Computed values

Crystal	Symmetry	System	Functional	Remark	Result
Ge3Bi12Si2Te19	P31m	far pair	r2SCAN+rVV10	-	calculated HOMO-LUMO gap 0.000 eV
Au₂SrP	I4̄m2	-	BEEF-vdW	without LO-TO splitting	highest-frequency Γ mode without LO–TO splitting 280 1/cm
Rh₁₀CrV	Cm	-	r2SCAN meta-GGA	-	volumetric mass density 11.66 g/cm3; average nearest-neighbor distance 2.634 Å; mean nearest-neighbour (NN) distance of chromium for a coordination number of 12 2.661 Å; mean nearest-neighbour (NN) distance of vanadium for a coordination number of 12 2.669 Å
Ti3VGeSi7	P2	neutral Ti vacancy (next to 10 Si), 36-atom cell	r2SCAN meta-GGA	-	average outward displacement of the defect's nearest neighbors -0.054 Å; maximum host-atom displacement 0.153 Å